Calculated properties

HfFe4Si2 [Pnnm] by r2SCAN meta-GGA => calculated band gap 0.00 eV
AgCuZnGeTe4 [I-4] by HSE06 hybrid DFT => calculated band gap 0.36 eV
K2NiF4-type La₂NiO₄ by r2SCAN meta-GGA => net spin moment 0.00 μ_B/atom
KBiMgIrO₆ [#146] by HSE06 hybrid DFT => V/N 12.7 Å^3/atom
Nb₄C₃N [#166] by DFT-LDA => incompressibility 336 GPa
ZnNiRuO4 [Imma] by r2SCAN+U => maximum local magnetic moment 1.64 Bohr magnetons, saturation magnetisation μ_0M_s 0.00 T, FM stabilisation energy against the most favourable competing order -50 meV per magnetic atom
Sc2Be3C3 [P63/mmc], (10-12) surface by r2SCAN meta-GGA => surface energy γ 2.20 J m⁻²
NaCu2O2 [Pnma] by r2SCAN meta-GGA => ΔHf -1.00 eV/atom
yttrium zirconium telluride YZr₂Te₃ [#8] by r2SCAN+rVV10 => mass per unit volume 7.06 g/cc, energy relative to competing phases 66 meV/atom, E_coh per atom 5.17 eV/atom, density of states at the Fermi level 0.33 per eV per atom
WBe2C2 [P63/mmc] by r2SCAN meta-GGA => mass per unit volume 9.26 g/cc, energy relative to competing phases 11 meV/atom, E_coh per atom 6.39 eV/atom, density of states at the Fermi level 0.06 per eV per atom
ruthenium vanadium silicide Ru₂VSi [#225] by r2SCAN meta-GGA => modulus of rigidity 149 GPa, E 379 GPa
barium zirconium sulfide BaZrS₃ [#63] by r2SCAN meta-GGA => net spin moment 0.00 μ_B/atom
CsCl-type FeCo(210) by r2SCAN meta-GGA => vacuum work function 4.33 eV
zinc iron sulfide ZnFe₂S₄ [#7] by r2SCAN meta-GGA => net spin moment 0.00 μ_B/atom
intermetallic Co₃Ni₄Pt(122) [#38] by r2SCAN meta-GGA => surface energy γ 2.22 J m⁻²
MgAl₄V₃O₄(BO₃)₄ [#6] by r2SCAN+U => modulus of rigidity 81 GPa, E 211 GPa
NdNi₂SbO₆ [#176] by r2SCAN+U+rVV10 => ΔHf -2.03 eV/atom
ScCo6Ga6 [Immm], double counting: fixed, bands: r2scan, kelvin: 600 by r2SCAN+DMFT at 600 K with a fixed double counting, paramagnetic => charge gap of the paramagnetic DMFT solution 0.0 eV, maximum persistent local magnetic moment along one axis in the paramagnetic state (DMFT) 0.35 Bohr magnetons, largest single-axis instantaneous local moment from dynamical mean-field theory 1.44 Bohr magnetons
tantalum niobium iron silicide TaNb₄Fe₄Si₄ [#87], (100) face by r2SCAN meta-GGA => vacuum work function 4.45 eV
platinum tin sulfide PtSnS₂ [#14] by r2SCAN+rVV10 => ΔHf -0.42 eV/atom
strontium gallium sulfide SrGaS₃ [#5] by r2SCAN+rVV10 => ΔHf -1.44 eV/atom
gallium oxide Ga₂O₃ [#87], spin-unpolarized by r2SCAN meta-GGA => mass per unit volume 5.47 g/cc, E_coh per atom 4.86 eV/atom; vs experimental value: Ga2O3 (α, R-3c): density = 6.48 g/cm³ (293 K); Ga2O3 (β, monoclinic, C2/m): cohesive energy = 4.9031 eV per atom (0 K)
lithium niobium oxide Li₄NbO₅ [#2], start: HSE06 by G0W0 from HSE06 => HSE06+G0W0 band gap 3.19 eV, minimum spin-conserving direct band gap (HSE06+G0W0) 3.32 eV, CBM spin splitting ΔE_CBM (G₀W₀/HSE06) 0.00 eV, valence band edge spin splitting (HSE06+G0W0) 0.00 eV
Mg2NiB2 [P4/mbm] by r2SCAN meta-GGA => mass per unit volume 3.83 g/cc, energy relative to competing phases 229 meV/atom, E_coh per atom 4.09 eV/atom, density of states at the Fermi level 0.29 per eV per atom
nickel cobalt tin sulfide NiCoSnS₄ [#4] by r2SCAN+rVV10 => V/N 17.7 Å^3/atom
MgGeAs₂ [#122], light: sun, lifetime: 1, gap: HSE06, bands: semilocal by AMSET (on r2SCAN's bands) => μn in the cell 2224.7 cm²/(V s), μp in the cell 386.6 cm²/(V s)
ZnCO₃·5H₂O [#2] by r2SCAN+rVV10 => modulus of rigidity 14 GPa, E 38 GPa
LiLa₃HfTiO₉ [#2] by r2SCAN meta-GGA => V/N 12.8 Å^3/atom
intermetallic FeCoAu₂ [#139] by r2SCAN meta-GGA => mass per unit volume 14.26 g/cc, energy relative to competing phases 261 meV/atom, E_coh per atom 3.91 eV/atom, density of states at the Fermi level 0.42 per eV per atom
titanium cobalt zinc antimonide TiCoZnSb₂ [#6] by r2SCAN+rVV10 => ΔHf -0.38 eV/atom
calcium lanthanum arsenide Ca₃LaAs₃ [#161] by HSE06 hybrid DFT => calculated band gap 1.03 eV
Al₂AsP [#115] by the RPA on formation and cohesion (on r2SCAN's orbitals) => cohesive energy E_coh from ACFDT-RPA 3.88 eV/atom